| crystal | space group | system | method | remark | result |
|---|---|---|---|---|---|
| HfO2 | P42/nmc | Ta substituting for Hf, under -2% of biaxial strain in the (001) plane, 1 in 8 | DFT (PBE) | - | net spin moment of the cell 1 μB; largest spin moment on one atom 0.698 μB |
| O4SiTi | P2/c | N_O defect (next to 2 Si and 1 Ti), 12.5% N doping | DFT (PBEsol) | - | net spin moment of the cell 1 μB; largest spin moment on one atom 0.537 μB |
| SnGeSi2O8 | Cmmm | neutral Si vacancy, 24-atom cell | DFT (PBEsol) | - | net spin moment of the cell 3.957 μB; largest spin moment on one atom 0.507 μB |
| LiNbO3-type LiO3Ta | - | Ru_Ta defect, 1 in every 8 substituted | DFT (PBEsol) | - | net spin moment of the cell 3 μB |
| MoS4Sn | P-6m2 | neutral Sn_i defect, 24 atoms/cell | DFT (PBE) | doubtful | net spin moment of the cell 0.002 μB |
| CsLuS2 | P6_3/mmc | neutral V_Lu defect, 32 atoms/cell | DFT (PBEsol) | doubtful | net spin moment of the cell 1.265 μB; largest spin moment on one atom 0.117 μB |
| HfZr2TiO8 | Pm | Bi substituting for Ti, 1 in 4 | vdW-DF-C09 | doubtful | net spin moment of the cell 0.330 μB; largest spin moment on one atom 0.061 μB |
| NaHS | P21/m | neutral Na vacancy, 36-atom cell | DFT (PBEsol) | doubtful | net spin moment of the cell 0.314 μB; largest spin moment on one atom 0.022 μB |
| ordered Sn1.5Ge1.5N4 | Pm | neutral V_Ge defect (site 1 of 3), 28 atoms/cell | DFT (PBEsol) | - | net spin moment of the cell 4 μB; largest spin moment on one atom 0.713 μB |
| K2Se | I4/mmm | Bi substituting for Se, under +1.5% of biaxial strain in the (001) plane, 1 in 8 | r2SCAN+D3(BJ) | - | net spin moment of the cell 1 μB; largest spin moment on one atom 0.347 μB |
| β′-MoO3 | - | N_O defect (site 6 of 6), 1 in every 24 substituted | DFT (PBEsol) | - | net spin moment of the cell 1 μB; largest spin moment on one atom 0.399 μB |
| As6Ga5In | Cm | Fe_Ga defect (site 4 of 5), 20% Fe doping | DFT (PBE) | doubtful: the moment doesn't fit the electron count, so bands are partly filled on this k-mesh | net spin moment of the cell 3.588 μB; largest spin moment on one atom 2.922 μB |
| ScInGa2O6 | P-3m1 | neutral Ga vacancy, 30-atom cell | DFT (PBEsol) | - | net spin moment of the cell 2.995 μB; largest spin moment on one atom 0.427 μB |
| GeO4Zr | I4_1/a | Ga_Ge defect, 1 in every 4 substituted | DFT (PBEsol) | - | net spin moment of the cell 0.999 μB; largest spin moment on one atom 0.096 μB |
| ordered Ge0.5Si2.5N4 | I-4 | Sb_Si defect (site 2 of 2), 1 in every 10 substituted | DFT (PBE) | - | net spin moment of the cell 0.935 μB; largest spin moment on one atom 0.152 μB |
| Al5InN6 | P3m1 | C_N defect (site 4 of 6), 16.7% C doping | DFT (PBEsol) | doubtful | net spin moment of the cell 0.181 μB; largest spin moment on one atom 0.082 μB |